## Rh₅V₃ [Amm2, orthorhombic], neutral vanadium vacancy (site 1 of 3), 32-atom cell, Rh-rich growth conditions
PBEsol results
formation energy: 2.0 eV

## hafnium trisulphide [P2₁/m, monoclinic], Ir at the Hf position, 25% Ir doping
r2SCAN+D3(BJ) results
calculated widest gap near the Fermi level: 0.751 eV
calculated gap between filled and empty levels: 0.401 eV
experimental value: undoped HfS3 (ZrSe3 type, P21/m): optical gap 1.95 eV (diffuse reflectance spectroscopy)